Calculated properties

formula & space group & case & functional & result \\
\hline
Ga$_{2}$Si & P2/c, #13 & - & r2SCAN meta-GGA & magnetic moment per atom 0.00 μ_B/atom \\
Sn$_{3}$O$_{2}$ & P2$_{1}$/c, #14 & - & r²SCAN+rVV10 & crystal density 6.63 g/cm³; energy relative to the most stable decomposition products 63 meV per atom; cohesive energy per atom 4.33 eV/atom; N(E$_{F}$) 0.18 per eV per atom \\
Co$_{4}$MnTiGe$_{2}$ & I4$_{1}$/amd, #141 & double counting: fixed, kelvin: 600 & r²SCAN+DMFT at 600 K with a fixed double counting, paramagnetic & energy gap from paramagnetic DMFT 0.0 eV; largest dynamically screened local magnetic moment along a single axis in the paramagnetic phase (DMFT) 3.41 μ_B; maximum root-mean-square z component of the instantaneous local moment in DMFT 3.59 μ_B \\
Li2Sr2O3 & I4/mmm & - & r2SCAN meta-GGA & volume per atom 14.5 Å^3/atom \\